Simulation summary

| formula | symmetry | case | theory | slab thickness between the outermost non-H nuclei [Å] | d_min (non-H atoms only) [Å] |
|---|---|---|---|---|---|
| zinc-blende SiGe | F-43m | (110) surface, 9.8 Å film, hydrogen-capped | PBEsol | 7.776 | 2.382 |